Simulation summary

Compound	Space group	Case	Method	Remark	Result
ZrO2	P21/c, monoclinic	baddeleyite-type, a < b < c setting, β = 99°, fully relaxed uniaxial tension in the [010] direction	RPBE	-	true stress at 1% elongation 2.31 GPa; true stress at 2.5% elongation 5.72 GPa; true stress at 3.8% elongation 8.49 GPa; true stress at 4.4% elongation 9.80 GPa; true stress at 5% elongation 11.1 GPa; true stress at 6.2% elongation 13.1 GPa
Si2Cl6 adsorbed on Cl-precovered (7.4 nm⁻²) Si-terminated Mo3Si(110)	-	surface cell area 1.35 nm²	RPBE//rev-vdW-DF2	the same calculation in rev-vdW-DF2 missed its lab check on clean surfaces	adsorption energy E_ads (negative = bound) 0.33 eV
non-crystalline Ga-Zn oxide of metal composition Ga:Zn = 1:1	-	O atom (neighbours Ga at 1.85 Å (which has 4 O), Ga at 1.96 Å (5 O), Zn at 2.01 Å (4 O), Ga at 2.18 Å (5 O)), quenched sample no. 5, free of defects	r2SCAN ΔSCF	not checked against measurements; a learned potential made the glass	EB(O 1s) − ⟨EB(O 1s, defect-free film)⟩ 0.24 eV
silicon cluster SiH(SiH3)2-SiH3, first transition state of aqueous Si-Si bond oxidation by H2O2	-	2 further explicit waters, etchant at 1 mol/L, multistep oxidation; at this point: Si-O forms	B3LYP-D4/C-PCM	-	Si–Si(leaving group) distance 2.349 angstrom; magnitude of the imaginary frequency ν‡ 77 1/cm
gaseous PH2(CF3)	-	name: (trifluoromethyl)phosphine	binary-encounter-Bethe (BEB) theory on G0W0 levels//ωB97X-D3(BJ)	not checked against measurements	total cross section for ionization by electron impact at 12 eV 0.0936 Å²; total cross section for ionization by electron impact at 15 eV 0.555 Å²; total cross section for ionization by electron impact at 20 eV 1.98 Å²; total cross section for ionization by electron impact at 30 eV 4.79 Å²; total cross section for ionization by electron impact at 50 eV 7.56 Å²; total cross section for ionization by electron impact at 70 eV 8.54 Å²
hydroxyl-covered m-HfO2(-111) with terminal OH at 2.3/nm², bridging OH at 2.3/nm² and H2O at 2.3/nm²	-	surface Hf atom (bonded to 6 O, and to N of the adsorbate; 1.9 Å below the adsorbate-free surface's top heavy atom) beside the adsorbed product of the step O-H* + Sn(NMe2)4 → O-Sn(NMe2)3* + HNMe2, at a coverage of 0.76/nm²	r2SCAN on r2SCAN+rVV10 geometries	the product may have lower forms	Bader charge on Hf in the ground state 2.65 e; Q_Bader of Hf (final state, incl. core-hole charge) 2.77 e
(0001) face of β-Si3N4 (6.0 OH + 6.0 NH per nm²) after adsorption of 4.0 HF per nm²	-	removal of one surface atom as NH3(g), 1.50 nm² surface cell	rev-vdW-DF2//r2SCAN+rVV10	not checked against measurements; a rebuilt layer, which a real surface needn't reach; an upper bound; the starting surface has a lower form	E_removal (easiest site found, any ligands from the surface) 0.50 eV
shorted FeCAP made of (001)-oriented Pca21 Hf0.5Zr0.5O2 and W(110) electrodes	-	8 cation planes thick, ordered alloy, bcc W strained to fit the film, abrupt single-domain model, polarization counted from cubic fluorite, with Mo in place of all the outermost cations and 1 O added for each outermost cation at its top interface	r2SCAN+rVV10	not checked against measurements; sensitive to spin; such voltages were far off in lab checks, mostly with the wrong sign	built-in bias Vbi (TE minus BE electron barrier, D = 0) 0.38 V
2H-AlN	-	Cr_{Al} center, charge -2, spin 5/2, about C3v symmetry, nucleus: Cr with 4 N at 2.13 to 2.15 Å, part of the defect and with the most spin	DD-PBE0 on HSE06 geometries	not checked against measurements	⁵³Cr quadrupolar coupling constant CQ 2.62 MHz
gaseous BCl2(NMe3)	-	name: dichloro(trimethylamine)boron	G0W0@ωB97X-D3(BJ)//ωB97X-D3(BJ)	not checked against measurements	ionisation energy of occupied level 1, counted from the highest, degenerate levels grouped 6.5 eV; ionisation energy of occupied level 2, counted from the highest, degenerate levels grouped 10.5 eV; ionisation energy of occupied level 3, counted from the highest, degenerate levels grouped 10.9 eV; ionisation energy of occupied level 4, counted from the highest, degenerate levels grouped 11.2 eV; ionisation energy of occupied level 5, counted from the highest, degenerate levels grouped 11.6 eV; ionisation energy of occupied level 6, counted from the highest, degenerate levels grouped 12.1 eV
non-crystalline In-Zn oxide of metal composition In:Zn = 5:1	-	O atom (of a hydroxyl; neighbours In at 2.13 Å (which has 6 O), In at 2.29 Å (5 O), In at 2.36 Å (6 O); H at 0.968 Å; 0.97 Å from the defect) at interstitial H (charge +1; as a hydroxyl; nearest metals In at 2.5 Å, In at 2.6 Å, In at 2.7 Å, In at 2.8 Å and In at 3.2 Å)	HSE06 ΔSCF on r2SCAN geometries	a learned potential made the glass; without the cell's charged background, about 0.2 eV higher per unit of positive charge	EB(O 1s) − ⟨EB(O 1s, defect-free film)⟩ 1.53 eV
aqueous cleavage of the Si-O bond of Si(OH)3-OB(OH)2 (a cluster model of borosilicate glass) by HO2⁻ (keeping its O-O bond)	-	associative attack at 1 molar etchant, with 3 more water molecules included explicitly	PBE0-D3(BJ)/SMD//B3LYP-D4	this method missed its lab check	effective activation Gibbs energy at 25 °C (maximum rise above the lowest preceding minimum, reactants included) 60.1 kJ/mol; log10 of the per-bond transition state theory rate in s⁻¹ at 25 °C in 1 M etchant 2.3
amorphous In-Zn oxide (In:Zn = 1:3)	-	metal atom (of those within 4 Å) whose 1s level changes most at an O vacancy (charge +2)	HSE06 ΔSCF on r2SCAN geometries	not checked against measurements; a learned potential made the glass; some sites include a lasting rearrangement of the glass	1σ spread of the Zn 2p core-level binding-energy shift over 31 sites where that atom is Zn 0.29 eV
BiSbTe3	P2/m, monoclinic	Ba_{Bi} center, alloy with ordered site occupancies	DD-RSH-CAM	this method missed its lab check	maximum stable charge state, q_max 0.00 e; q_min (lowest stable charge state) -1 e
Rh at the Σ5 (310)[001] symmetric tilt grain boundary in fcc Cu	-	substituting for Cu 2.7 Å from the boundary plane, one solute atom per 0.81 nm²	r2SCAN	this method missed its lab check	energy of the segregated solute minus that of the solute on a substitutional site in bulk Cu 0.10 eV
gas-phase ligand-exchange reaction HfHF3 + AlH3 → HfH2F2 + AlH2F	-	-	ωB97M-V//ωB97X-D3(BJ)	not checked against measurements	ΔH of reaction at 298 K 41.1 kJ/mol; Gibbs free energy of the products relative to the reactants at 100 °C and 1 bar 35.6 kJ/mol; Gibbs free energy of the products relative to the reactants at 200 °C and 1 bar 34.1 kJ/mol; Gibbs free energy of the products relative to the reactants at 300 °C and 1 bar 32.6 kJ/mol; Gibbs free energy of the products relative to the reactants at 400 °C and 1 bar 31.1 kJ/mol